formula	space group	system	method	remark	result	lab value
CuRh5Y6	Cmmm	-	DFT (r2SCAN)	-	lattice constant a 4.809 Å; lattice constant b 14.47 Å; lattice constant c 6.921 Å; density 7.665 g/cm³; mean distance to the nearest neighbour 2.951 Å; shortest distance between two atoms 2.944 Å	-
rock-salt AgCl	Fm-3m	(001) surface, 16.3 Å film	DFT (LDA)	-	ionization potential 5.8 eV	AgCl (Fm-3m): ionisation energy = 6 eV (photoemission threshold)
MoTa5W6	Immm	Ta_{W}^× (next to 1 Mo and 7 Ta), 24-site supercell	rev-vdW-DF2	-	density of states within about 0.4 eV of the Fermi level 0.655 states/eV per atom	-
CoNi2	C2/c	(001) surface, 12.0 Å film	DFT (r2SCAN)	-	work function 5.0 eV	-
Al5Co4Mn(110) surface	P4/mmm	8.0 Å thick layer	vdW-DF-C09	doubtful: it includes the strain energy of another functional's geometry	surface energy 2.6 J/m²	-
As3SSc8Te4	R-3m	Te_{As}^×, relative to the pure elements, supercell of 32 atoms	r2SCAN+SOC	-	formation energy 1.0 eV	-
Ru5W	-	(10-10)-oriented slab, thickness ≈ 8 Å, indexed as {11-20} in the underlying hexagonal cell	DFT (r2SCAN)	-	work function 4.4 eV	-
ordered In0.5Ga0.5Se0.5Te0.5	P6_3mc	two-dimensional structure, N = 2 layers	HISS+SOC	doubtful	ionization potential 6.3 eV	-
GeLa6Te5	C2/m	Se_{Te} (site 3 of 3), on 1 of 15 sublattice sites	DFT (PBEsol)	-	substitution energy -0.6 eV	-
silver phosphate	R3c	-	HSE12s	-	median energy of the optical transitions 9.981 eV	-
MoNb2Ti(110) surface	F-43m	9.1 Å thick layer	mBEEF	-	work function 4.5 eV	-
Sc2TiRh5B2	P4/mbm	-	hybrid DFT (HSE06)	-	density of states within about 0.4 eV of the Fermi level 0.183 states/eV per atom	-